First-principles data

a (10-10)-oriented NaRb2P surface (space group P63/mmc) (thickness t = 18.2 Å) was studied in BLYP, where its surface energy per unit area equals 0.36 J m⁻². Within TASK, TaTe4I (space group P-1) is found to have a calculated E_g of 0.66 eV. Magnéli phase Ti6O11 (space group P-1) was studied in r2SCAN+D3(BJ), where its density of states within about 0.4 eV of the Fermi energy equals 0.428 states/eV per atom, its electron spin polarization in an energy window around E_F equals 52.36 % and its highest spin magnetic moment among all atomic sites equals 0.389 μ_B. Within PET-OMat-S (machine-learned potential), CrNa2O4 (space group I-42m) is found to have an elastic stiffness constant C44 of 7.97 GPa, a Poisson's ratio (Hill) of 0.379, a v_L (polycrystal) of 4.124 km/s, a polycrystalline transverse sound velocity of 1.820 km/s and a Debye temperature Θ_D from the average sound velocity of 232.7 K. Within hybrid DFT (HSE06), Ga2PdPtZr2 (space group P-6m2) is found to have a density of states within about 0.2 eV of the Fermi energy of 0.482 states/eV per atom. The (001) surface of KGeTe3 (space group P-1) (19.6 Å film) was studied in N12, where its conduction band minimum below the vacuum level equals 3.16 eV. Within hybrid DFT (HSE06), neutral interstitial Sc (Sc_i) in Sc4GeSe3 (space group I4/mmm) (relative to the pure elements, supercell of 32 atoms) (remark: doubtful: it includes the strain energy of another functional's geometry) is found to have a defect formation enthalpy ΔH_f of 4.66 eV. Within DFT (PBEsol), VCsAs2S7 (space group C2) is found to have a cell volume per atom of 26.5 A^3/atom. Within r2SCAN+rVV10, a P atom occupying a Se lattice site (PSe) (site 2 of 2) in Ge3Se2Te (space group P3m1) (1 in every 8 substituted) is found to have an a-axis length of 3.940 Å, a c of 10.63 Å, a mean dopant–neighbour distance over the 3 closest atoms of 2.482 Å and a ΔV/V (per-atom volumes) of -2.455 %. MoV2Nb (space group P4/mmm) was studied in hybrid DFT (HSE06), where its calculated E_g equals 0.00 eV. a (110)-oriented InAu5 surface (space group P2/m) (thickness t = 8.5 Å) was studied in DFT (PBEsol) (remark: doubtful: the cells may differ in a second way, such as a distortion that only some of them made, so their differences needn't come from the stated change), where its surface energy per unit area equals 0.93 J m⁻². A Cu atom occupying a Ge lattice site (CuGe) in chalcopyrite ZnGeP2 (space group I-42d) (1 in every 8 substituted) was studied in MACE-MPA-0+D3(BJ) (machine-learned potential), where its substitution energy equals 1.02 eV. Within DFT (r2SCAN), a (001)-oriented SnTi2 surface (space group I4/mmm) (thickness t = 13.5 Å) is found to have a mean nearest-neighbour distance of 2.855 Å, a slab thickness between the outermost nuclei of 11.83 Å and a minimum distance between any two atoms of 2.835 Å. Within r2SCAN+SOC, PtPdGe (space group I-4m2) is found to have a density of states within about 0.2 eV of the Fermi energy of 0.280 states/eV per atom and a mean magnitude of the group velocity on the Fermi surface of 9.637 10⁵ m/s. Ru3Ba4O10 (space group Cmce) was studied in DFT (PBEsol) (remark: doubtful), where its E_f equals -2.02 eV atom⁻¹. BaRh2Zn (space group R3m) was studied in DFT (PBEsol) (remark: without LO-TO splitting), where its highest-frequency Γ mode without LO–TO splitting equals 219 1/cm. Within BLYP, a neutral Ti-on-In antisite defect (TiIn) in InTi4MgC2 (space group P-6m2) (relative to the pure elements, supercell of 32 atoms) (remark: doubtful: it includes the strain energy of another functional's geometry) is found to have a defect formation enthalpy ΔH_f of 0.71 eV. La substituting for Sr (site 2 of 2) in Sr8AuAs5 (space group I-4) (1 in 16) was studied in TASK (remark: doubtful: the result may have an error that comes from the set-up or the analysis), where its highest spin magnetic moment among all atomic sites equals 0.076 μ_B. Within optB88-vdW, In substituting for Zn (site 4 of 7) in CdZn7S8 (space group Pm) (1 in 14) is found to have a calculated max. energy gap near E_F of 1.337 eV and a calculated energy gap between occupied and unoccupied states of 0.000 eV. An atomically thin sheet of SbBO3 (space group P-1) (4 ML) was studied in r2SCAN+D3(BJ), where its m_e* equals 1.36 m_e. a (10-11)-oriented Ca2RaSb2 surface (space group P-3m1) (thickness t = 11.9 Å) was studied in DFT (PBEsol), where its ionization potential (IP) equals 3.48 eV. a (010)-oriented Ni2Co2Ru3 surface (space group Cm) (thickness t = 6.4 Å) was studied in BEEF-vdW, where its net magnetic moment μ equals 0.48 μB/atom. Within HSE12s, a (100)-oriented BeP2 surface (space group P21/c) (thickness t = 7.9 Å) is found to have a calculated E_g of 1.79 eV. Al3MnSc3Si2 (space group P-62m) was studied in SevenNet-0 (machine-learned potential) (remark: not the ground state), where its isotropic shear modulus μ (Hill approximation) equals 40.21 GPa, its Young's modulus (Voigt–Reuss–Hill average) equals 106.8 GPa, its elastic stiffness constant C11 equals 153.2 GPa, its elastic stiffness constant C12 equals 89.30 GPa, its elastic stiffness constant C13 equals 78.11 GPa and its elastic stiffness constant C33 equals 138.8 GPa.